PET-MAD-S 1.6 (machine-learned potential) gives orthorhombic lanthanum tantalate ((100) biaxial strain, ε = +1.5%) an elastic strain energy of 4.079 meV atom⁻¹ and a mean in-plane normal stress in the tension-positive convention of 3.091 GPa.
WC gives SrRu2As2 (I4/mmm) (remark: doubtful: it includes the strain energy of another functional's geometry) a heat of formation of -0.66 eV per atom.
r2SCAN+rVV10 predicts that ordered Mo₀.₅W₀.₅O₃ (Cmm2) has a volume per atom of 13.9 Å^3/atom.
r²SCAN predicts that Cd3Mn3Se4Te2 (P3m1) (remark: not the ground state) has a volume per atom of 29.3 Å^3/atom.
GGA-PBEsol predicts that ordered SrAgP₀.₅As₀.₅ (P-6m2) has a lowest optical phonon frequency at Γ (imaginary shown as negative) of 61.41 cm^-1.
EAM (force field) predicts that Mo3Ag (P2/m) (remark: without LO-TO splitting) has an ω_max(Γ) of 256 cm^-1.
GAM predicts that ordered Cd₀.₂₅Hg₀.₅Zn₀.₂₅Te₀.₂₅S₀.₇₅ (Amm2) (+2.25% shear, axes [010] and [001]) has a lowest optical phonon frequency at Γ (imaginary shown as negative) of 21.01 cm^-1.
HISS gives Br₂ITl (P6₃/mmc) a calculated band-gap energy of 3.13 eV.
PBEsol+D3(BJ) predicts that NaSbSe₂ (R-3m) ((11-20) biaxial strain, ε = +1.5%) has an elastic strain energy of 2.935 meV atom⁻¹ and a mean in-plane normal stress in the tension-positive convention of 1.243 GPa.
PET-OMat-S (machine-learned potential) predicts that NiSbAs (Pmn21) has a heat of formation of -0.21 eV per atom.
optPBE-vdW predicts that Ag₃FO₄Se (P-43m) has a volume per atom of 15.5 Å^3/atom.
N12 gives Mg2SeTe (P4/mmm) a bulk modulus B0 of 55 GPa.
HSE predicts that Al₂As₃B (P3m1) (uniaxial strain ε = -0.5% along [0001]) has a calculated band-gap energy of 1.21 eV.
TM gives AuPd2 (Immm) a mean density of states in a window of roughly ±0.2 eV centred on EF of 1.442 states/eV per atom and a mean magnitude of the group velocity on the Fermi surface of 2.754 10⁵ m/s.
SevenNet-l3i5 (machine-learned potential) predicts that LaSb₂Sc₂Y (Imma) has a heat of formation of -0.89 eV per atom.
SG4 predicts that ordered Ba₁.₅Sr₀.₅CoPdN (Fmmm) has a calculated band-gap energy of 0.00 eV.